Computed values

Crystal; Symmetry; System; Theory; Remark; Result
Ga2Zn2Cu7; Imm2, no. 44; -; DFT (PBEsol); -; energy of formation -0.05 eV per atom
NbTa2Sc3C6 (010); C2/m, no. 12; film thickness 9.5 Å; HSE06 hybrid DFT; -; density of states within about 0.2 eV of the Fermi level 0.093 states/eV per atom
Pd3Ti2; C2/m, no. 12; substitutional indium impurity at the titanium site (In_{Ti}), 1 out of 12; SevenNet-l3i5 (machine-learned potential); -; substitution energy 0.16 eV
FeCo2Pd2; Cm; -; DFT (PBEsol); -; volume 12.5 Å³ per atom
SnHfO4; Pnc2, no. 30; -; HSE06 hybrid DFT; -; mean electron mass 0.43 electron masses
ordered MgAl1.5In0.5Te4; Pm, no. 6; -; r2SCAN meta-GGA; -; energy of formation -0.66 eV per atom
Hf2Pd3Ag; P4mm; (110) surface, 7.3 Å film; r²SCAN+SOC; -; work function 4.26 eV
LaMg2As2; P-3m1, no. 164; -; HSE06 hybrid DFT; -; density of states within about 0.4 eV of the Fermi level 0.280 states/eV per atom
ordered Sn0.5Ge0.25Si0.25; P63mc, no. 186; neutral tin vacancy (V_{Sn}) (next to 1 Ge and 3 Sn), 32-atom simulation cell, with respect to the elemental phases; PET-MAD-S 1.6 (machine-learned potential); -; defect formation energy 0.88 eV
Al4GaFe7 (10-10); P-3m1, no. 164; film thickness 3.5 Å; DFT-LDA; -; net moment 1.28 μB per atom
Cu4Ni4Pt (100); I4/mmm, no. 139; film thickness 3.8 Å; PBEsol+SOC; -; "density of states within about 0.2 eV of the Fermi level 1.001 states/eV per atom; largest spin moment on one atom 0.683 μB; largest orbital moment on one atom, in size 0.089 μB"
Au2Nb3; I4/mmm, no. 139; -; rev-vdW-DF2; -; density of states within about 0.4 eV of the Fermi level 0.671 states/eV per atom
KNaAuAsO4; I-4; -; r2SCAN meta-GGA; -; hole mass (harmonic mean over directions) 2.849 m_e
MgCd3SSe3; Cm; Li substituting for Mg, 1 in 4; r2SCAN meta-GGA; -; "lattice constant a 15.76 Å; lattice constant b 4.239 Å; lattice constant c 7.333 Å; mean distance from the doped site to its 4 nearest neighbours 2.528 Å; change in volume per atom -0.745 %"
Sn3Ge5; Cm; Sb substituting for Sn (site 3 of 3), 1 in 12; vdW-DF3-opt2; -; density of states within about 0.4 eV of the Fermi level 0.189 states/eV per atom
SnHfS2Te2; P3m1, no. 156; substitutional bismuth impurity at the tellurium site (Bi_{Te}) (site 4 of 4), 1 out of 12; HSE06+D3(BJ); doubtful: it includes the strain energy of another functional's geometry; substitution energy 1.71 eV